Simulation summary

Calculations on AgLaPdSn<sub>2</sub> (100) (P4/nmm, No. 129) (slab thickness = 6.8 Å) with HISS yield a workfunction of 3.9 eV.
Calculations on Fe<sub>3</sub>N<sub>2</sub> (100) (Pnma, No. 62) (slab thickness = 5.7 Å) with DFT-PBEsol (remark: doubtful) yield a workfunction of 4.3 eV.